Calculated properties

| crystal | symmetry | theory | largest atom-resolved magnetic moment [μB] | saturation magnetisation μ_0M_s [T] | lowest energy among non-FM spin configurations, referenced to FM [meV per magnetic atom] |
|---|---|---|---|---|---|
| FrFeMo2O8 | C2/m | r2SCAN+U | 4.04 | 0.00 | -3 |